Computed values

1. cubic diamond (carbon), (1 1 1) slab, 18.6 Å layer with hydrogen surface passivation: DFT (LDA) calculated E_g^dir 2.701 eV [experiment: bulk C (diamond, Fd-3m): smallest direct gap 7.3 eV]